Calculated properties

According to SevenNet-l3i5 (machine-learned potential), karrooite (MgTi2O5) (space group Cmcm) (+2% biaxial strain in the (001) plane) has a strain energy of 9.563 meV/atom and an average in-plane stress (tensile positive) of 6.390 GPa. According to PBEsol, SrPd₂As₂ (space group I4/mmm) has an electronic DOS in a window of about ±0.2 eV centered on the Fermi energy of 0.407 states/eV per atom. According to PBE, PbTiO₂S (space group P4/mmm) has a unit cell dimension a of 3.966 Å, a unit-cell edge length c of 4.991 Å, a mass density of 6.750 g/cm3 and an average nearest-neighbor distance of 2.250 Å. At the SCAN level, BaHgTe₂ (space group R3̄m) (keeping the PbHgTe₂ lattice) shows a calculated Eg (direct) of 1.006 eV. At the HSE06 level, a 2D slab of BiSbTe₃ (in-plane strain: +1.5%, biaxial) shows a calculated bandgap of 1.0 eV. At the PET-OMAD-S+D3(BJ) (machine-learned potential) level, InGaNAs (space group P3m1) shows a stiffness matrix element C44 of 23.75 GPa. At the PBE level, SrBaZr₂O₆ (space group P4/mmm) shows a ΔEf of -3.3 eV atom⁻¹. At the HSE06@PBE level, Ga5AlP6 (space group Cm) (-3% uniaxial strain along [010]) shows a calculated bandgap of 2.1 eV. According to PBE, Cs2YAgF6 (space group Fm-3m) (+1.5% biaxial strain in the (110) plane) has an average electronic part of the relative permittivity of 2.426 and a n∞ (orientational average) of 1.557. According to vdW-DF-cx, In₃As₂Sb (space group P3m1) has a ΔEf of -0.1 eV atom⁻¹. At the LDA level, InGaPAs (space group Pm) (-1.2% biaxial strain in the (100) plane) shows an average volume per atom of 23 Å3/atom. At the PBEsol level, Mg2Zn2STe3 (space group Pm) shows an average volume per atom of 28 Å3/atom. At the PBE+D3(BJ) level, Sn4S5Se3 (space group Cm) shows a mass density of 5.097 g/cm3, an average nearest-neighbor distance of 2.624 Å, a unit cell dimension a of 24.42 Å, a lattice constant b of 3.733 Å, a unit-cell edge length c of 6.462 Å and a lattice angle β of the conventional cell of 105.3 deg. According to B3PW91, ordered Si₀.₅Ge₀.₅ (space group P3m1) has a calculated bandgap of 1.5 eV. In the lab, Si0.5Ge0.5 (alloy, amorphous) shows an optical gap of 1.43 eV (film, hydrogenated a-Si,Ge:H, about 50 at.% Ge, magnetron sputtered, Tauc plot). At the PBE+D3(BJ) level, ordered HfS₀.₅Se₁.₅ (space group P3̄m1) (ordered, space group P3̄m1, 25% unlike pairs) shows an E − E(P3m1 ordering) of 0.111 meV/atom. According to PBEsol, orthorhombic tridymite (silica) (space group C222₁) (-0.8% isotropic strain within the (100) plane) has a longest Si bond length in the first coordination shell of 1.622 Å and an out-of-plane strain normal to (100) of -0.478 %. At the MACE-MPA-0 (machine-learned potential) level, ordered MnSe₀.₅Te₀.₅ (space group R3m) (remark: not the ground state) shows a wavenumber of the lowest-lying optical phonon at the Brillouin zone centre (negative if imaginary) of 40.07 cm-1. At the LAK level, InGaAs2 (space group P4/mmm) shows an electronic DOS in a window of about ±0.2 eV centered on the Fermi energy of 0.343 states/eV per atom and a mean Fermi velocity ⟨vF⟩ of 9.364 10⁵ m/s. According to PBEsol, LaScSi (space group I4/mmm) (on the lattice of LaScGe) has a wavenumber of the lowest-lying optical phonon at the Brillouin zone centre (negative if imaginary) of 77.38 cm-1. At the LDA level, Al₂O₂Se (space group I4/mmm) shows an average volume per atom of 12 Å3/atom. According to MACE-MPA-0 (machine-learned potential), Cd3BeS2Se2 (space group P3m1) has an average volume per atom of 25 Å3/atom. According to SCAN, Ir₂Pd (space group I4/mmm) (uniaxial [001] strain of -1.5%) has a calculated bandgap of 0.0 eV. At the PBE level, LaCo₂GeSi (space group I4mm) shows an electronic DOS in a window of about ±0.2 eV centered on the Fermi energy of 0.842 states/eV per atom. At the PBE level, a 2D slab of ordered W₀.₅Mo₀.₅S₂ (in-plane strain: +1%, biaxial) shows an EA of 4.3 eV.